Task: estimate the MACE-MPA-0 (machine-learned potential) result for Fe5Co6In (Immm).
Answer: cell volume per atom 12 Å³ per atom